First-principles data

Crystal	Symmetry	System	Theory	Remark	E_surf [J m-2]	experiment
triclinic Ga2OF4 (010)	No. 2	-	r2SCAN+rVV10	-	0.86	-
tetragonal Al3Li (001)	No. 139	-	r2SCAN	-	0.89	-
tetragonal GeS2	I-42d	(101) surface	r2SCAN+rVV10	-	0.69	-
tetragonal AuCuZr2Hf2 (103)	No. 123	-	r2SCAN	-	1.74	-
orthorhombic AlZnSbSe (010)	No. 31	-	r2SCAN+rVV10	-	0.46	-
half-Heusler RuZrTe (331)	-	-	r2SCAN	may be polar	1.57	-
tetragonal ordered BaHf0.125Ti0.875O3 (110)	No. 107	-	r2SCAN	-	1.36	-
orthorhombic Mg4Cs9P4 (010)	No. 65	-	r2SCAN	-	0.02	-
Nb4BAs3	P63/mmc	(10-13) surface	PBEsol	-	2.42	-
tetragonal Hg2Mg (211)	No. 139	-	PBEsol	-	0.59	-
Cu2CdTiSe4	Pmn21	(110) surface	r2SCAN	-	0.26	-
cubic AlIr4Mg3 (110)	No. 229	-	PBEsol	-	2.00	-
tetragonal ordered Na0.5Li1.5AgSb (101)	No. 115	-	r2SCAN+rVV10	may be polar	0.64	-
Hf3Ge	P42/n	(101) surface	r2SCAN	-	2.02	-
LiCoBeSi	F-43m	(111) surface, no spin	r2SCAN	-	1.17	-
trigonal TiO2 (20-21)	No. 162	-	r2SCAN	-	0.89	TiO2 (rutile, P42/mnm): mean surface energy 2.2 J/m² (calorimetry)
Ti2VMoC4	R-3m	(01-18) surface	r2SCAN	-	1.48	-
hexagonal SnCu2Mg (11-21)	No. 194	-	r2SCAN	-	0.86	-
rhombohedral Mo3Al2O12 (01-12)	No. 148	-	r2SCAN	-	0.35	-
cubic Hg3Au2 (111)	No. 213	-	r2SCAN	perhaps lowered by a distortion	0.23	-
triclinic ordered Cu3AlGe0.75Si0.25S5 (1-10)	No. 1	-	r2SCAN	-	0.52	-
wurtzite GaSb	P63mc	(11-20) surface	r2SCAN+rVV10	-	0.61	-
rhombohedral Re3C (0001)	No. 167	-	r2SCAN	-	2.71	-
cubic In8PbO8 (210)	No. 225	-	r2SCAN	-	0.31	-